{"formula": "ordered K2Na0.25Li0.75P", "sg": "Imm2, #44", "xc": "GGA-PBEsol", "mean Li–neighbor distance (3 nearest neighbors) [Å]": 2.812}